PBEsol gives SiGeN₂O (space group P2₁) a formation energy per atom of -1.22 eV/atom.
PBEsol predicts that SnSi₅C₆ (space group P3m1) (ε_[0001] = +3%, uniaxial) has a length of lattice vector a of 3.150 Å, a c-axis lattice parameter of 16.05 Å, a theoretical density of 3.989 g/cc, a nearest-neighbor distance averaged over all atoms of 1.930 Å, a shortest bond length from Si to its first coordination sphere of 1.875 Å and a maximum distance from Si to its first-shell neighbors of 1.934 Å.